Ge1 Ni1 O3 (R-3) by HSE → sizes of the largest moments within atomic spheres (Ni) 1.71 μB